According to r²SCAN, an O atom (bonded to 4 Zn; 3.22 Å from the defect) at an O vacancy (charge +2; the missing O was bonded to 1 Ga and 2 Zn; nearest metals Zn at 2.3 Å, Zn at 2.4 Å, Zn at 2.9 Å, Ga at 3.0 Å and Ga at 3.1 Å) in amorphous oxide with a metal composition of In:Ga:Zn = 1:3:6 (remark: such values missed their lab check; a learned potential made the glass; includes a lasting rearrangement of the glass) has a ¹⁷O quadrupolar coupling constant C_Q of 2.47 MHz and an electric field gradient asymmetry parameter of 0.81.